DFT results

We ran transition-state theory on rev-vdW-DF2//r²SCAN+rVV10 (no better than guessing on published processes) on the initial uptake of Mo(CO)6 after the inhibitor pyrrole (100 Pa; a full layer wherever it stays) on bare W(110) vs. amorphous Si3N4 (4.3 nm⁻² NH2, 4.3 nm⁻² NH) (precursor at 10 Pa) (remark: this method missed its lab check on sticking probabilities; first steps on ideal surfaces, not a film's selectivity; one patch of a glass that a learned potential made; the slab has a lower form; this approach missed its lab check on selectivity; uptake on Si3N4 is rough; uptake on W(110) is rough) and found that its log10[uptake rate on W(110) / uptake rate on Si3N4] at 150 °C is -7.7, its log10[uptake rate on W(110) / uptake rate on Si3N4] at 250 °C is -6.7 and its log10[uptake rate on W(110) / uptake rate on Si3N4] at 350 °C is -6.0.